Calculated properties

DFT-r2SCAN gives monoclinic SnLi<sub>2</sub>Na<sub>2</sub>O<sub>4</sub> in C2/m (uniaxial strain ∥ [100]: +1.5%) an elastic strain energy of 0.929 meV/atom and a tension-positive uniaxial stress of 1.692 GPa. MS0 gives ZrNbSn in I4/mmm (+1% biaxial strain in the (110) plane) an electronic density of states near the Fermi level (within about 0.2 eV) of 0.543 states/eV per atom, an elastic strain energy of 3.849 meV/atom and a mean in-plane stress σ<sub>∥</sub> (positive = tensile) of 3.147 GPa. In experiments on GaAsO4 (P3121), the formation enthalpy is -240.6 kcal/mol, or -1.739 eV/atom (298 K). DFT-HSE06 gives orthorhombic GaAsO<sub>4</sub> in Cmmm (remark: doubtful: it includes the strain energy of another functional's geometry) an E<sub>form</sub> of -1.54 eV per atom. DFT (LDA) gives cubic NiMoTi<sub>2</sub> in Fm-3m an electronic density of states near the Fermi level (within about 0.2 eV) of 0.537 states/eV per atom and a mean carrier speed at the Fermi energy of 3.539 10⁵ m/s. OFR2 predicts that monoclinic Au<sub>2</sub>Y<sub>2</sub>S<sub>3</sub>O in Pm (remark: doubtful: it includes the strain energy of another functional's geometry) has an E<sub>form</sub> of -1.56 eV per atom. PET-OMAD-S (machine-learned potential) gives tetragonal CuAuSrGe<sub>2</sub> in I-4m2 a V/N of 19.5 Å³/atom. DFT-PBEsol gives trigonal V<sub>2</sub>Cu<sub>2</sub>MgBaO<sub>8</sub> in P-3 a bulk modulus B of 112 GPa. DFT-r2SCAN predicts that monoclinic Al<sub>2</sub>SrO<sub>4</sub> in C2 (under biaxial strain of +1.5% in the (010) plane) (remark: without LO-TO splitting) has a top zone-centre optical mode of 913 cm-1.